Simulation summary

When La$_3$Ti$_4$O$_{12}$ (space group Pmma) (no spin) is calculated with r2SCAN meta-GGA, the ΔH$_f$ is -3.57 eV/atom.